Simulation summary

According to PBEsol0+SOC, monoclinic fergusonite LuNbO4 (-1% (001) biaxial strain) has a calculated smallest direct gap of 6.112 eV, an energy relative to the unstrained cell of 1.957 meV/atom and a mean in-plane stress, positive in tension of -2.759 GPa.